Simulation summary

[ωB97M-V/C-PCM//B3LYP-D4] reaction HF + Ge(OH)(OGeH3)3 → GeH3(OH) + GeF(OH)(OGeH3)2 in aqueous solution, un-ionized molecules at 1 M in pure water, without explicit solvation (remark: checked against only a few measurements): free-energy change ΔG from reactants to products at 25 °C = -22.5 kJ/mol
[DLPNO-CCSD(T)/CBS//B3LYP-D4 plus ωB97M-V/SMD solvation] aqueous process that converts HF + In(OH)2(OInCl2(H2O))(H2O) to InFCl2(H2O) + In(OH)3(H2O), un-ionized molecules at 1 M in pure water, without explicit solvation (remark: checked against only a few measurements; the continuum hydrates HF too weakly): free-energy change ΔG from reactants to products at 25 °C = 8.6 kJ/mol
[PBE0-D3(BJ)/SMD//B3LYP-D4] the aqueous reaction H2O2 + Se(GeH3)(GeH2OH) → H2O + Se(GeH3)(OGeH2OH), undissociated molecules at 1 mol/L in pure water, no explicit solvent (remark: checked against only a few measurements): free-energy change ΔG from reactants to products at 25 °C = -175.4 kJ/mol
[DLPNO-CCSD(T)/CBS//B3LYP-D4 plus ωB97M-V/SMD solvation] reaction HF + GeH(OH)(SiH3)2 → H2O + GeHF(SiH3)2 in aqueous solution, un-ionized molecules at 1 M in pure water, without explicit solvation (remark: checked against only a few measurements; the continuum hydrates HF too weakly): free-energy change ΔG from reactants to products at 25 °C = -27.7 kJ/mol
[ωB97M-V/SMD//B3LYP-D4] reaction Cl2 + SiH(OSiH3)3 → HCl + SiCl(OSiH3)3 in aqueous solution, un-ionized molecules at 1 M in pure water, without explicit solvation (remark: checked against only a few measurements): free-energy change ΔG from reactants to products at 25 °C = -286.5 kJ/mol, ΔE_elec of reaction = -286.7 kJ/mol
[ωB97M-V/C-PCM//B3LYP-D4] the aqueous reaction SiF(OH)2(CH3) + H2O2 → SiF(OH)2(OCH3) + H2O, undissociated molecules at 1 mol/L in pure water, no explicit solvent (remark: checked against only a few measurements): free-energy change ΔG from reactants to products at 25 °C = -322.8 kJ/mol
[LC-ωPBE-D3(BJ)/SMD//B3LYP-D4] the aqueous reaction B(NH2)2(NHB(NH2)2) + H2O → B(NH2)3 + B(OH)(NH2)2, undissociated molecules at 1 mol/L in pure water, no explicit solvent (remark: checked against only a few measurements): free-energy change ΔG from reactants to products at 25 °C = -47.4 kJ/mol
[ωB97M-V/C-PCM//B3LYP-D4] aqueous reaction HF + H7FO6Si5 (SMILES F[Si]12O[SiH2]O[SiH](O[SiH2]O1)O[SiH2]O2) → H8F2O6Si5 (SMILES O[SiH2]O[SiH]1O[SiH2]O[Si](F)(F)O[SiH2]O1), un-ionized molecules at 1 M in pure water, without explicit solvation (remark: checked against only a few measurements): free-energy change ΔG from reactants to products at 25 °C = -9.5 kJ/mol
[DLPNO-CCSD(T)/CBS//B3LYP-D4 plus ωB97M-V/SMD solvation] aqueous reaction H3PO4 + Sc(OH)2(NHScF2(H2O))(H2O) → ScF2(OP(O)(OH)2)(H2O) + Sc(OH)2(NH2)(H2O), un-ionized molecules at 1 M in pure water, without explicit solvation (remark: checked against only a few measurements): free-energy change ΔG from reactants to products at 25 °C = -96.4 kJ/mol
[LC-ωPBE-D3(BJ)/SMD//B3LYP-D4] the aqueous reaction SiF3(PH2) + H2O → SiF3(OH) + PH3, undissociated molecules at 1 mol/L in pure water, no explicit solvent (remark: checked against only a few measurements): free-energy change ΔG from reactants to products at 25 °C = -83.1 kJ/mol
[PBE0-D3(BJ)/SMD//B3LYP-D4] the aqueous reaction HF + SiF2(OH)(GeH3) → SiF3(OH) + GeH4, undissociated molecules at 1 mol/L in pure water, no explicit solvent (remark: checked against only a few measurements; the continuum hydrates HF too weakly): free-energy change ΔG from reactants to products at 25 °C = -114.1 kJ/mol
[LC-ωPBE-D3(BJ)/SMD//B3LYP-D4] reaction CH3C(O)OOH + GeH(GeH3)(SiH3)2 → CH3COOH + Ge(OH)(GeH3)(SiH3)2 in aqueous solution, un-ionized molecules at 1 M in pure water, without explicit solvation (remark: checked against only a few measurements): free-energy change ΔG from reactants to products at 25 °C = -348.1 kJ/mol
[ωB97M-V/SMD//B3LYP-D4] reaction NH2OH + Ge(OH)3(SiH3) → Ge(OH)3(ONH2) + SiH4 in aqueous solution, un-ionized molecules at 1 M in pure water, without explicit solvation (remark: checked against only a few measurements): free-energy change ΔG from reactants to products at 25 °C = -17.9 kJ/mol, ΔE_elec of reaction = -11.9 kJ/mol
[DLPNO-CCSD(T)/CBS//B3LYP-D4 plus ωB97M-V/SMD solvation] reaction HF + Si(OH)3(PH2) → SiF(OH)3 + PH3 in aqueous solution, un-ionized molecules at 1 M in pure water, without explicit solvation (remark: checked against only a few measurements; the continuum hydrates HF too weakly): free-energy change ΔG from reactants to products at 25 °C = -130.9 kJ/mol
[DLPNO-CCSD(T)/CBS//B3LYP-D4 plus ωB97M-V/SMD solvation] reaction NH2OH + SiH3(GeH3) → GeH3(ONH2) + SiH4 in aqueous solution, un-ionized molecules at 1 M in pure water, without explicit solvation (remark: checked against only a few measurements): free-energy change ΔG from reactants to products at 25 °C = 1.0 kJ/mol
[DLPNO-CCSD(T)/CBS//B3LYP-D4 plus ωB97M-V/SMD solvation] aqueous conversion of H3PO4 and AlCl2(NH2)(H2O) into NH3 and P(O)(OH)2(OAlCl2(H2O)), un-ionized molecules at 1 M in pure water, without explicit solvation (remark: checked against only a few measurements): free-energy change ΔG from reactants to products at 25 °C = 1.7 kJ/mol